Simulation summary

Nb2WV3C3 [R3] was studied in r2SCAN, where its energy of mixing from NbVC and WVC in the P3m1 structure equals -10.77 meV/atom.